Calculated properties

We ran DFT-PBEsol on a (100) slab of Rh<sub>8</sub>Cr (I4/mmm) (film thickness 8.0 Å) and found that its density of states within about 0.2 eV of the Fermi level is 1.217 states/eV per atom. We ran DFT-HSE06 on a (010) slab of ZnMg<sub>2</sub>Si (Amm2) (film thickness 7.8 Å) and found that its density of states within about 0.2 eV of the Fermi level is 0.362 states/eV per atom. When a (10-10) slab of Pt<sub>2</sub>Nb<sub>3</sub>Ta<sub>3</sub> (R32) (film thickness 4.2 Å) is calculated with HSE03, the density of states within about 0.2 eV of the Fermi level is 0.759 states/eV per atom. When a thin (100)-oriented layer of Pt<sub>3</sub>Ti (~8 Å thick, outermost Pt replaced by Ir) is calculated with DFT (LDA), the density of states within about 0.2 eV of the Fermi level is 0.910 states/eV per atom. When ZnZr<sub>4</sub>Hf (P4/mmm) is calculated with MS-PBEl, the density of states within about 0.2 eV of the Fermi level is 1.286 states/eV per atom. We ran r2SCAN+SOC on the (010) surface of IrTe5 (C2/m) (6.1 Å film) and found that its density of states within about 0.2 eV of the Fermi level is 0.543 states/eV per atom. We ran DFT-PBEsol on GaCuMn (P-6m2) and found that its density of states within about 0.2 eV of the Fermi level is 0.486 states/eV per atom, its mean Fermi velocity is 4.526 10⁵ m/s, its spin polarisation near the Fermi level is -22.56 %, its shear modulus (Hill average) is 71.86 GPa, its Young's modulus (Hill average) is 182.7 GPa and its elastic constant C11 is 253.2 GPa. We ran MS1 on Pt<sub>5</sub>V<sub>4</sub>Ti (P4/mmm) and found that its density of states within about 0.2 eV of the Fermi level is 0.668 states/eV per atom. We ran DFT-HSE06 on the (110) surface of PtNi4 (I4/m) (4.0 Å film) and found that its density of states within about 0.2 eV of the Fermi level is 0.332 states/eV per atom, its spin polarisation near the Fermi level is -32.49 % and its largest spin moment on one atom is 1.046 μB. We ran DFT (LDA) on a (110) slab of Pd<sub>3</sub>RhSc<sub>4</sub> (P4/mmm) (film thickness 11.3 Å) (remark: doubtful) and found that its density of states within about 0.2 eV of the Fermi level is 0.674 states/eV per atom. We ran DFT-HSE06 on the (010) surface of Y2PdAuAl4 (Amm2) (4.3 Å film) and found that its density of states within about 0.2 eV of the Fermi level is 0.465 states/eV per atom. When Cu<sub>3</sub>Ag<sub>2</sub>Pt (Pmmm) is calculated with DFT-HSE06, the density of states within about 0.2 eV of the Fermi level is 0.249 states/eV per atom. We ran optB88-vdW on the (010) surface of LaPdGa2Si (Imm2) (12.6 Å film) and found that its density of states within about 0.2 eV of the Fermi level is 0.422 states/eV per atom. When a (100) slab of FeTlS<sub>2</sub> (C2/m) (film thickness 10.1 Å) is calculated with r2SCAN+rVV10 (remark: not the ground state; doubtful), the density of states within about 0.2 eV of the Fermi level is 0.835 states/eV per atom. When Sc3Te2S2 (C2/m) is calculated with HSE12s, the density of states within about 0.2 eV of the Fermi level is 0.253 states/eV per atom. We ran DFT-HSE06 on IrTbSi<sub>3</sub> (I4mm) (remark: doubtful: the run may have ended in a false, metastable or unconverged electronic or spin state) and found that its density of states within about 0.2 eV of the Fermi level is 0.948 states/eV per atom, its spin polarisation near the Fermi level is -78.10 % and its largest spin moment on one atom is 5.902 μB.